First-principles data

[HSE06] LiNaNb2O6 (Pmm2): calculated lowest direct bandgap = 3.434 eV
[r²SCAN+SOC] CaBr3 (No. 2): calculated lowest direct bandgap = 2.373 eV
[r²SCAN+SOC] Cs2BaSn2Te4 (C2/m): calculated lowest direct bandgap = 0.887 eV
[CAM-B3LYP+SOC] AgCuCdSiTe4 (No. 82): calculated lowest direct bandgap = 3.252 eV, Voigt–Reuss–Hill shear modulus = 21.63 GPa, polycrystalline Young's modulus (Hill) = 56.09 GPa, elastic stiffness coefficient c11 = 66.50 GPa, elastic stiffness coefficient c12 = 37.89 GPa, elastic stiffness coefficient c13 = 35.93 GPa
[PBEsol] CaZnSbH (No. 166): calculated lowest direct bandgap = 1.473 eV
[HSE06] MgSbSe2Br (No. 12): calculated lowest direct bandgap = 2.326 eV
[r²SCAN+D3(BJ)] CuAgAl2C2O2Cl8 (No. 1), under uniaxial strain of -0.75% in the [010] direction: calculated lowest direct bandgap = 3.939 eV
[HSE06] NaCdSb (No. 194): calculated lowest direct bandgap = 0.723 eV
[WC] BaPtO3 (No. 63): calculated lowest direct bandgap = 0.655 eV
[HSE06] Ca2PF (Pmmn), +3% biaxial strain in the (001) plane: calculated lowest direct bandgap = 2.094 eV, elastic strain energy = 12.68 meV per atom, average in-plane normal stress (+ tensile, − compressive) = 2.998 GPa
[HSE06] Pb2SnSTe2 (No. 156), at 3 GPa: calculated lowest direct bandgap = 0.582 eV
[HSE06] ordered ZnS0.5Te0.5 (No. 122): calculated lowest direct bandgap = 2.417 eV
[HISS] Ca2SnSiAs4 (No. 82): calculated lowest direct bandgap = 2.216 eV, hole effective mass m_h* harmonically averaged over directions = 0.349 m₀
[HSEsol] RhBr3 (No. 12), at 4 GPa: calculated lowest direct bandgap = 2.361 eV
[revM06] MgCd5S2Te4 (No. 156), at 6 GPa: calculated lowest direct bandgap = 2.517 eV
[HSE06] Cs2RbCl3 (P-3m1): calculated lowest direct bandgap = 6.154 eV
[DSH] LiNa2CuO2 (No. 139): calculated lowest direct bandgap = 5.337 eV
[HSE06+D3(BJ)] PtZr3SSe7 (P3m1): calculated lowest direct bandgap = 1.019 eV
[LDA] ordered Sn0.5Ge0.5S2 (No. 112), in the unit cell of SnGeSe4: calculated lowest direct bandgap = 0.986 eV
[PBEsol] BaBeSnO4 (No. 8): calculated lowest direct bandgap = 2.779 eV
[HSE06] PbO2 (C2/m), at 3 GPa: calculated lowest direct bandgap = 1.025 eV
[r²SCANh] Cu2ZnTiS2Se2 (Fmm2): calculated lowest direct bandgap = 1.464 eV
[r2SCAN] Nb2O5 (No. 12): calculated lowest direct bandgap = 3.170 eV [experiment: Nb2O5 (orthorhombic, Pbam): band gap = 3.5 eV]
[HSE06] NaBaSF (No. 129), under uniaxial strain of +3.6% in the [001] direction: calculated lowest direct bandgap = 4.236 eV